{"formula": "bixbyite In2O3", "sg": "Ia-3, #206", "case": "In-site vanadium, charge 0, spin 1, on the In site with 6 O at a mean 2.19 Å, about C2 symmetry, nucleus: In with 6 O at 2.14 to 2.23 Å, 3.33 Å from the atom with the most spin, mean of 2 alike", "xc": "DD-PBE0 on HSE06 geometries", "remark": "rough, as it's sensitive to the k-mesh; the isotropic part lacks core polarization", "Fermi contact hyperfine parameter a of ¹¹⁵In [MHz]": 61.6, "axial component of the ¹¹⁵In hyperfine tensor, (A∥ − a_iso)/2 [MHz]": 1.22}
{"formula": "zinc-blende InP", "sg": "F-43m, #216", "case": "Ge_{P}, charge 0, spin 1/2, about C1 symmetry, nucleus: In with 3 P at 2.56 to 2.58 Å and 1 Ge at 2.58 Å, 2.58 Å from the atom with the most spin", "xc": "hybrid DFT (HSE06)", "remark": "sensitive to the k-mesh; the isotropic part lacks core polarization", "Fermi contact hyperfine parameter a of ¹¹⁵In [MHz]": -84.3, "axial component of the ¹¹⁵In hyperfine tensor, (A∥ − a_iso)/2 [MHz]": 3.21}
{"formula": "ZnGaInO4", "sg": "P2/m, #10", "case": "Li_{Zn}–Mg_{Zn} complex, Ga and Zn ordered in rows, charge 0, spin 1/2, about C1 symmetry, nucleus: In with 6 O at 2.14 to 2.26 Å, 3.11 Å from the atom with the most spin", "xc": "hybrid DFT (HSE06)", "remark": "the isotropic part lacks core polarization", "Fermi contact hyperfine parameter a of ¹¹⁵In [MHz]": -15.4, "axial component of the ¹¹⁵In hyperfine tensor, (A∥ − a_iso)/2 [MHz]": -0.53}